Calculated properties

Ru(Me-amd)(CO) adsorbed on Ru(0001) precovered with 9.8 O per nm², 1.02 nm² cell, Me-amd: N,N'-dimethylacetamidinate | rev-vdW-DF2 | net charge of the adsorbed species by Bader analysis 0.81 e | work function change upon adsorption, ΔΦ -1.73 eV | maximum harmonic vibrational wavenumber of the adsorbate 3054 1/cm
SiClI2* → SiI2* + Cl* on Ni/Si-terminated NiSi(111) | rev-vdW-DF2 (remark: this method missed its lab check) | activation energy from the adsorbed reactant 0.23 eV
methylated amorphous SiO2 (a model of SiOCH), with 2.8 Si-CH3 and 1.4 OH per nm², reaction O-H* + RuCp2 → O-Ru(C5H5)* + CpH (RuCp2 = bis(cyclopentadienyl)ruthenium), 1.45 nm² cell | HSE06-D3(BJ)//r²SCAN+rVV10 (remark: not checked against measurements; one patch of a glass that a learned potential made; the slab may have a lower form) | adsorbed-product state energy with respect to the isolated reactants 0.63 eV | overall reaction energy, separated reactants to separated products 2.07 eV | E_des of the gaseous product 1.45 eV
dissociation of adsorbed cyclo[CH(O)CH2CH2CHCHCH] into cyclo[CCHCH(O)CH2CH2CH]* and H* on W(110) | optB88-vdW//rev-vdW-DF2 (remark: the same calculation in rev-vdW-DF2 missed its lab check) | activation energy from the adsorbed reactant 0.47 eV
hydrogenated amorphous silicon carbide (SiC:H) with 42% H (modelled as Si40C44H60), reaction Si-H + HCl → Si-Cl + H2 of one molecule with one Si-H bond, at one 1.48 Å bond picked as typical, with the attacked Si bonded to H at 1.48, C at 1.92, C at 1.93 and C at 2.03 Å, and the leaving H to 1 Si | transition-state theory on r²SCAN+rVV10 (remark: not checked against measurements; the glass is a bond-switching model; no tunnelling or back reaction) | log₁₀ A (pre-exponential factor A in s⁻¹, with zero-point correction, 900 °C) 13.4
thermal ALD of MoSi2 on Si-terminated tetragonal MoSi2(112) from MoH2Cp2, then SiH3Cl, doses: 10 Pa for 2 s then 100 Pa for 10 s, with 5 s purges | a mean-field microkinetic model on r²SCAN+rVV10//rev-vdW-DF2 (worse than guessing on published processes) (remark: this model missed its lab check; growth from the precursor alone may be false; the model has no sink for the precursor's carbon, so any that stays limits growth; some by-products' volatility is assumed; saturation is unsure, as dense layers rebuild the surface; no growth of MoSi2, with solid SiC favoured; that may be false, as this functional puts deposition too far uphill) | net GPC (Mo, 100 °C) 0.00 atoms/nm² | net GPC (Si, 100 °C) 0.00 atoms/nm² | net GPC (Mo, 200 °C) 0.00 atoms/nm² | net GPC (Si, 200 °C) 0.00 atoms/nm² | net GPC (Mo, 300 °C) 0.00 atoms/nm² | net GPC (Si, 300 °C) 0.00 atoms/nm²
the reaction MoCp(CO)2(NO)* → MoCp(CO)(NO)* + CO* on Mo(321) precovered with 1.8 (Cp) per nm², 1.67 nm² cell | RPBE//rev-vdW-DF2 | transition-state energy referenced to the vapor-phase reactant -1.74 eV | ΔE_a,app (covered − clean), with gas-phase reference states 1.07 eV
bond scission in adsorbed CH3NH2 yielding CH3NH* + H* on the Si/Ti-terminated (131) plane of the C54 polymorph of TiSi2 (Miller indices for a < b < c) | optB88-vdW//rev-vdW-DF2 (remark: not checked against measurements) | reaction energy at infinite separation of the adsorbed species 0.10 eV